First-principles data

At the HSE06+D3 level, montroydite (mercury monoxide) (#62) shows a calculated bandgap of 2.59 eV. Experiment gives HgO (Pnma) a band gap of 1.9 eV (montroydite).
At the GW (G0W0 from PBE) level, YNiSb (F-43m) (-3.6% biaxial strain in the (001) plane) shows a calculated bandgap of 0.79 eV.
At the DFT (PBEsol) level, Ga₂MgN₄Si (#121) (+3% biaxial strain in the (001) plane, other dimensions held) shows a calculated bandgap of 2.28 eV.
According to HSE06 hybrid DFT, ordered Zr₂Ge₀.₅Si₀.₅ (#97) (-3% biaxial strain in the (100) plane) has a calculated bandgap of 0.00 eV.
According to HSE06 hybrid DFT, manganese fluorotitanate (MnTiF₆) (#225) (+2% uniaxial strain along [111]) has a calculated bandgap of 4.01 eV.
At the DFT (PBEsol) level, ordered Mg₀.₂Zn₀.₈Se₀.₄Te₀.₆ (#160) shows a calculated bandgap of 0.63 eV.
According to RS-DDH, tetrafluorogermane (GeF₄) (#217) has a calculated bandgap of 12.13 eV.
According to HISS, BaMg₂S₂Se (#71) (+3% uniaxial strain along [001], other dimensions held) has a calculated bandgap of 3.09 eV.
According to HISS, Al6N5As (P31m) has a calculated bandgap of 4.69 eV.
According to HISS, ordered In₂S₂Te₀.₅Se₀.₅ (#44) has a calculated bandgap of 2.79 eV.
According to HSE12s, NbPtSe₈Sn₂ (#10) (on the lattice of NbSn2PtS8) has a calculated bandgap of 0.00 eV.
At the r2SCAN meta-GGA level, Cl₆KRbSn (#156) shows a calculated bandgap of 3.03 eV.
At the SCAN+rVV10 level, ordered HfSi₀.₅Ge₀.₅O₄ (#21) shows a calculated bandgap of 4.17 eV.
At the HISS+SOC level, Ag₃Sb (#59) (+2.25% biaxial strain in the (010) plane) shows a calculated bandgap of 0.00 eV. In the lab, unstrained Ag3Sb (phase not stated) shows a band gap of 0 eV (metallic, no gap).
At the r²SCAN+SOC level, Cd₂LaY (#225) shows a calculated bandgap of 0.00 eV.
At the HSE06 hybrid DFT level, dipalladium silicide (Pd₂Si) (#71) shows a calculated bandgap of 0.00 eV. As measured, Pd2Si (P-62m) has a band gap of 0 eV (a metal, no gap).
According to rVV10, ordered PtSe₀.₇₅S₁.₂₅ (#156) has a calculated bandgap of 0.00 eV.
At the DFT (PBEsol) level, Ge3Si7 (Imm2) shows a calculated bandgap of 0.31 eV. When Si0.70Ge0.30 (alloy, amorphous) is measured, the optical gap is 1.5 eV (film, hydrogenated amorphous alloy).
At the r2SCAN meta-GGA level, Ti4Ta3VMn2 (Amm2) shows a calculated bandgap of 0.00 eV.
At the DFT-LDA level, Mo₃S₆Te₂Ti (#156) (-1.5% biaxial strain in the (0001) plane) shows a calculated bandgap of 0.00 eV.
At the r²SCANh level, copper aluminium disulphide (CuAlS₂) (#194) (+1.2% uniaxial strain along [11-20]) shows a calculated bandgap of 2.39 eV. Experimentally, unstrained CuAlS2 (chalcopyrite) has a band gap of 3.5 eV (approximate).
According to DFT-LDA, AuBiSr (#187) has a calculated bandgap of 0.00 eV.
At the HSE03 level, C₄GeMoW₂ (#156) (+1% biaxial strain in the (11-20) plane, other dimensions held) shows a calculated bandgap of 0.00 eV.
According to HISS, Ba2IrZnN (P4/mmm) has a calculated bandgap of 0.00 eV.
According to LAK, LaO₈Si₂Ta (#119) has a calculated bandgap of 3.56 eV.
At the HSE06 hybrid DFT level, InAl2P2As (P3m1) (+1.5% biaxial strain in the (10-10) plane) shows a calculated bandgap of 1.28 eV.
At the HSEsol level, Mg6Ir2Au (P-3m1) shows a calculated bandgap of 0.00 eV.
At the HSE06 hybrid DFT level, La₂NiO₆V (#148) (remark: not the ground state; doubtful) shows a calculated bandgap of 2.76 eV.
According to r2SCAN meta-GGA, CuLa₂Pd (#225) has a calculated bandgap of 0.00 eV.
At the HSE06 hybrid DFT level, HfNiPtZn (#216) (+2% biaxial strain in the (111) plane, other dimensions held) shows a calculated bandgap of 0.00 eV.
At the evGW0@r²SCAN level, Hg₂MgTe₃ (#44) (at 4 GPa) shows a calculated bandgap of 1.44 eV.
At the LDA (VWN) level, In₂Pt (#225) (+1.5% shear strain between [110] and [001]) shows a calculated bandgap of 0.00 eV.